hexagonal AgErSi (space group #189), conduction-band electrons; r2SCAN with spin–orbit coupling (remark: The undoped crystal's own electrons and holes change the coefficient by 10 μV/K or more up to 10²⁰ per cm³ at 300 K, up to 10²¹ at 600 K and up to 10²¹ at 900 K, and the second set's often at heavier doping and lower temperature too. Those values hang on the overlap, and on giving electrons and holes the same relaxation time. r2SCAN can close a real gap. In the DFT code and without spin-orbit coupling, HSE06 gives these bands no gap); S at carrier concentration 1e+18 cm⁻³ and T = 600 K -15 uV/K; S at carrier concentration 1e+19 cm⁻³ and T = 600 K -15 uV/K; S at carrier concentration 1e+20 cm⁻³ and T = 600 K -19 uV/K; S at carrier concentration 1e+21 cm⁻³ and T = 600 K -28 uV/K
monoclinic V2ScAgO7 (space group #5), conduction-band electrons; HSE06 with spin–orbit coupling; S at carrier concentration 1e+18 cm⁻³ and T = 600 K -764 uV/K; S at carrier concentration 1e+19 cm⁻³ and T = 600 K -566 uV/K; S at carrier concentration 1e+20 cm⁻³ and T = 600 K -369 uV/K; S at carrier concentration 1e+21 cm⁻³ and T = 600 K -181 uV/K
m-lanthanum vanadate, conduction-band electrons; HSE06 with spin–orbit coupling; S at carrier concentration 1e+18 cm⁻³ and T = 600 K -805 uV/K; S at carrier concentration 1e+19 cm⁻³ and T = 600 K -607 uV/K; S at carrier concentration 1e+20 cm⁻³ and T = 600 K -408 uV/K; S at carrier concentration 1e+21 cm⁻³ and T = 600 K -209 uV/K
cubic Lu2BaO4 (space group #227), conduction-band electrons; HSE06 with spin–orbit coupling; S at carrier concentration 1e+18 cm⁻³ and T = 600 K -469 uV/K; S at carrier concentration 1e+19 cm⁻³ and T = 600 K -274 uV/K; S at carrier concentration 1e+20 cm⁻³ and T = 600 K -108 uV/K
InAlN2 (space group Pmc21), holes; HSE06 with spin–orbit coupling; S at carrier concentration 1e+18 cm⁻³ and T = 600 K 658 uV/K; S at carrier concentration 1e+19 cm⁻³ and T = 600 K 460 uV/K; S at carrier concentration 1e+20 cm⁻³ and T = 600 K 267 uV/K; S at carrier concentration 1e+21 cm⁻³ and T = 600 K 116 uV/K
oldhamite (calcium sulphide), conduction-band electrons; HSE06 with spin–orbit coupling; S at carrier concentration 1e+18 cm⁻³ and T = 600 K -586 uV/K; S at carrier concentration 1e+19 cm⁻³ and T = 600 K -388 uV/K; S at carrier concentration 1e+20 cm⁻³ and T = 600 K -199 uV/K; S at carrier concentration 1e+21 cm⁻³ and T = 600 K -62 uV/K
La3BiO7 (space group Cmcm), holes; r2SCAN with spin–orbit coupling; S at carrier concentration 1e+18 cm⁻³ and T = 600 K 727 uV/K; S at carrier concentration 1e+19 cm⁻³ and T = 600 K 528 uV/K; S at carrier concentration 1e+20 cm⁻³ and T = 600 K 332 uV/K; S at carrier concentration 1e+21 cm⁻³ and T = 600 K 146 uV/K
tetragonal Ti2GeO6 (space group #136), conduction-band electrons; r2SCAN with spin–orbit coupling; S at carrier concentration 1e+18 cm⁻³ and T = 600 K -661 uV/K; S at carrier concentration 1e+19 cm⁻³ and T = 600 K -463 uV/K; S at carrier concentration 1e+20 cm⁻³ and T = 600 K -269 uV/K; S at carrier concentration 1e+21 cm⁻³ and T = 600 K -104 uV/K
orthorhombic BiHSe2O6 (space group #36), conduction-band electrons; HSE06 with spin–orbit coupling; S at carrier concentration 1e+18 cm⁻³ and T = 600 K -632 uV/K; S at carrier concentration 1e+19 cm⁻³ and T = 600 K -434 uV/K; S at carrier concentration 1e+20 cm⁻³ and T = 600 K -242 uV/K; S at carrier concentration 1e+21 cm⁻³ and T = 600 K -83 uV/K
orthorhombic CaSc2O4 (calcium scandate) (space group #62), conduction-band electrons; HSE06 with spin–orbit coupling; S at carrier concentration 1e+18 cm⁻³ and T = 600 K -590 uV/K; S at carrier concentration 1e+19 cm⁻³ and T = 600 K -392 uV/K; S at carrier concentration 1e+20 cm⁻³ and T = 600 K -203 uV/K; S at carrier concentration 1e+21 cm⁻³ and T = 600 K -60 uV/K
rhombohedral ZnC2S2O6F6 (zinc trifluoromethanesulfonate) (space group #148), conduction-band electrons; HSE06 with spin–orbit coupling; S at carrier concentration 1e+18 cm⁻³ and T = 600 K -642 uV/K; S at carrier concentration 1e+19 cm⁻³ and T = 600 K -444 uV/K; S at carrier concentration 1e+20 cm⁻³ and T = 600 K -248 uV/K; S at carrier concentration 1e+21 cm⁻³ and T = 600 K -81 uV/K
triclinic C10H16Ag2I4N4 (space group #2), conduction-band electrons; HSE06 with spin–orbit coupling; S at carrier concentration 1e+18 cm⁻³ and T = 600 K -672 uV/K; S at carrier concentration 1e+19 cm⁻³ and T = 600 K -474 uV/K; S at carrier concentration 1e+20 cm⁻³ and T = 600 K -278 uV/K; S at carrier concentration 1e+21 cm⁻³ and T = 600 K -91 uV/K
trigonal ZnCdSeS (space group #156), conduction-band electrons; r2SCAN with spin–orbit coupling; S at carrier concentration 1e+18 cm⁻³ and T = 600 K -338 uV/K; S at carrier concentration 1e+19 cm⁻³ and T = 600 K -157 uV/K; S at carrier concentration 1e+20 cm⁻³ and T = 600 K -48 uV/K
tetragonal Hf2ON2 (space group #139), mobile holes (h⁺); HSE06 with spin–orbit coupling; S at carrier concentration 1e+18 cm⁻³ and T = 600 K 738 uV/K; S at carrier concentration 1e+19 cm⁻³ and T = 600 K 539 uV/K; S at carrier concentration 1e+20 cm⁻³ and T = 600 K 341 uV/K; S at carrier concentration 1e+21 cm⁻³ and T = 600 K 146 uV/K
orthorhombic SnZnAsP (space group #24), conduction-band electrons; HSE06 with spin–orbit coupling; S at carrier concentration 1e+18 cm⁻³ and T = 600 K -276 uV/K; S at carrier concentration 1e+19 cm⁻³ and T = 600 K -128 uV/K; S at carrier concentration 1e+20 cm⁻³ and T = 600 K -130 uV/K
monoclinic BiTe2 (space group #12), mobile holes (h⁺); HSE06 with spin–orbit coupling; S at carrier concentration 1e+18 cm⁻³ and T = 600 K 23 uV/K; S at carrier concentration 1e+19 cm⁻³ and T = 600 K 230 uV/K; S at carrier concentration 1e+20 cm⁻³ and T = 600 K 167 uV/K; S at carrier concentration 1e+21 cm⁻³ and T = 600 K 70 uV/K
MgZnTe2 (space group Cm), holes; r2SCAN with spin–orbit coupling; S at carrier concentration 1e+18 cm⁻³ and T = 600 K 595 uV/K; S at carrier concentration 1e+19 cm⁻³ and T = 600 K 399 uV/K; S at carrier concentration 1e+20 cm⁻³ and T = 600 K 214 uV/K; S at carrier concentration 1e+21 cm⁻³ and T = 600 K 71 uV/K
tetragonal CdKSb (space group #129), mobile holes (h⁺); r2SCAN with spin–orbit coupling (remark: The undoped crystal's own electrons and holes change the coefficient by 10 μV/K or more up to 10²⁰ per cm³ at 300 K, up to 10²⁰ at 600 K and up to 10²⁰ at 900 K, and the second set's often at heavier doping and lower temperature too. Those values, of which some even have their sign reversed, hang on the gap, and on giving electrons and holes the same relaxation time. r2SCAN usually makes a gap too narrow. HSE06 gives these bands a gap of 0.14 eV); S at carrier concentration 1e+18 cm⁻³ and T = 600 K -37 uV/K; S at carrier concentration 1e+19 cm⁻³ and T = 600 K -30 uV/K; S at carrier concentration 1e+20 cm⁻³ and T = 600 K 45 uV/K; S at carrier concentration 1e+21 cm⁻³ and T = 600 K 67 uV/K
TlIn3F10 (space group Pmma), holes; HSE06 with spin–orbit coupling; S at carrier concentration 1e+18 cm⁻³ and T = 600 K 762 uV/K; S at carrier concentration 1e+19 cm⁻³ and T = 600 K 564 uV/K; S at carrier concentration 1e+20 cm⁻³ and T = 600 K 365 uV/K; S at carrier concentration 1e+21 cm⁻³ and T = 600 K 166 uV/K
monoclinic RhAgS2 (space group #11), conduction-band electrons; HSE06 with spin–orbit coupling; S at carrier concentration 1e+18 cm⁻³ and T = 600 K -600 uV/K; S at carrier concentration 1e+19 cm⁻³ and T = 600 K -402 uV/K; S at carrier concentration 1e+20 cm⁻³ and T = 600 K -212 uV/K; S at carrier concentration 1e+21 cm⁻³ and T = 600 K -74 uV/K
monoclinic ScCuCaSe3 (space group #11), conduction-band electrons; r2SCAN with spin–orbit coupling (remark: The undoped crystal's own electrons and holes change the coefficient by 10 μV/K or more up to 10¹⁸ per cm³ at 600 K and up to 10¹⁹ at 900 K, and the second set's often at heavier doping and lower temperature too. Those values hang on the gap, and on giving electrons and holes the same relaxation time. r2SCAN usually makes a gap too narrow. HSE06 gives these bands a gap of 1.21 eV); S at carrier concentration 1e+18 cm⁻³ and T = 600 K -434 uV/K; S at carrier concentration 1e+19 cm⁻³ and T = 600 K -362 uV/K; S at carrier concentration 1e+20 cm⁻³ and T = 600 K -170 uV/K; S at carrier concentration 1e+21 cm⁻³ and T = 600 K -41 uV/K
hexagonal Al3BC (space group #194), mobile holes (h⁺); HSE06 with spin–orbit coupling; S at carrier concentration 1e+18 cm⁻³ and T = 600 K 622 uV/K; S at carrier concentration 1e+19 cm⁻³ and T = 600 K 424 uV/K; S at carrier concentration 1e+20 cm⁻³ and T = 600 K 233 uV/K; S at carrier concentration 1e+21 cm⁻³ and T = 600 K 72 uV/K
Sn2P2S6 (space group Pc), holes; HSE06 with spin–orbit coupling; S at carrier concentration 1e+18 cm⁻³ and T = 600 K 714 uV/K; S at carrier concentration 1e+19 cm⁻³ and T = 600 K 516 uV/K; S at carrier concentration 1e+20 cm⁻³ and T = 600 K 319 uV/K; S at carrier concentration 1e+21 cm⁻³ and T = 600 K 132 uV/K
orthorhombic Sr2Ta2O7 (strontium pyrotantalate) (space group #63), mobile holes (h⁺); r2SCAN with spin–orbit coupling; S at carrier concentration 1e+18 cm⁻³ and T = 600 K 765 uV/K; S at carrier concentration 1e+19 cm⁻³ and T = 600 K 566 uV/K; S at carrier concentration 1e+20 cm⁻³ and T = 600 K 369 uV/K; S at carrier concentration 1e+21 cm⁻³ and T = 600 K 180 uV/K